DFT results

Formula & Space group & System & Theory & Result \\
\hline
monoclinic Al$_{7}$InN$_{8}$ & #8 & Zr substitutional on Al, ordered compound, not a random alloy, Wyckoff site 4b, 4 × N at d$_{avg}$ = 1.90 Å & hybrid DFT (HSE06) & distance between Zr and its nearest neighbor N in the +1 charge state 2.03 Å; Zr dopant offset from the lattice site at q = +1 0.08 Å; distance between Zr and its nearest neighbor N in the 0 charge state 2.05 Å; Zr dopant offset from the lattice site at q = 0 0.22 Å \\
α-Si3N4 & P31c & Zr on Si's site, on the 6c site with 4 N neighbours at a mean 1.74 Å & hybrid DFT (HSE06) & distance between Zr and its nearest neighbor N in the -4 charge state 2.09 Å; Zr dopant offset from the lattice site at q = -4 0.55 Å \\